| crystal | system | theory | remark | result |
|---|---|---|---|---|
| amorphous Ni50Zr50 with one Zr atom replaced by Zn | site-averaged | r²SCAN | not checked against measurements; a learned potential made the glass; only 1 site gave a value; sites were chosen for an easy hop of the host's atom | binding energy to a neighboring Zr vacancy (positive = attractive) -0.15 eV; Em (hop into adjacent Zr vacancy) 0.26 eV |
| Ir on Zr's site in amorphous ZrB2 | mean over sites | RPBE on r2SCAN geometries | not checked against measurements; a learned potential made the glass; some hops don't start from their lowest state; some hops differ from the host atom's; sites were chosen for an easy hop of the host's atom | binding energy to a neighboring Zr vacancy (positive = attractive) 0.11 eV; ΔEa vs Zr self-diffusion, vacancy hop (barrier difference − binding) 0.05 eV |
| Au on Zr's site in amorphous ZrB2 | mean over sites | RPBE on r2SCAN geometries | not checked against measurements; a learned potential made the glass; some hops differ from the host atom's; sites were chosen for an easy hop of the host's atom | binding energy to a neighboring Zr vacancy (positive = attractive) 0.49 eV |
| amorphous Ni50Zr50 with one Zr atom replaced by Li | site-averaged | PBEsol on r2SCAN geometries | not checked against measurements; a learned potential made the glass; only 1 site gave a value; sites were chosen for an easy hop of the host's atom | binding energy to a neighboring Zr vacancy (positive = attractive) -0.15 eV; Em (hop into adjacent Zr vacancy) 0.11 eV |